RPBE gives an O vacancy near the interface of SiO2 on polar 4H-SiC surfaces (3.5 Å into the amorphous SiO2 from interface 1, the Si face, (0001), of 4H-SiC against SiO2, total charge 0, reaction: Si-Si + a free H atom → Si• + H-Si, or a bridge of H) (remark: one path at one site in one model; the products have a lower arrangement; not checked against measurements) a final-state total energy relative to the neutral site and atomic H in vacuum of -1.27 eV.